Crystal, Space group, Case, Theory, Result
intermetallic Fe9Ga7, Cmmm, (130) slab, DFT (r2SCAN), surface formation energy 1.76 J m⁻²
Co3MnO8 (cobalt manganese oxide), P-3m1, -, DFT (r2SCAN), largest atomic magnetic moment 2.53 Bohr magnetons; net magnetization 0.00 T; absolute DOS spin polarization at E_F 100 %; energetic preference for ferromagnetism over the lowest-lying alternative ordering -41.4 meV per magnetic atom
Hf3Nb5S4 (hafnium niobium sulfide), C2/m, -, DFT (r2SCAN), elastic shear modulus 50 GPa; Young modulus 122 GPa
intermetallic Mn4Cu, I4/mmm, (107) slab, DFT (r2SCAN), work function Φ 4.13 eV
intermetallic TiCr3Al2, P-3m1, -, DFT (r2SCAN), density ρ 4.87 g/cm³; formation energy ΔE_cp relative to the most competing phases 77 meV atom⁻¹; cohesive energy E_c 3.89 eV/atom; DOS at E_F 0.71 per eV per atom
BaY2TiO6 (barium yttrium titanium oxide), Pc, -, DFT (r2SCAN), net magnetization 0.00 Bohr magnetons per atom
Sc9O3N7, Cm, -, DFT (r2SCAN), volume per atom 11.8 Å^3/atom
intermetallic Fe3Ni2Cu3, P2/m, -, DFT (r2SCAN), bulk modulus B_0 177 GPa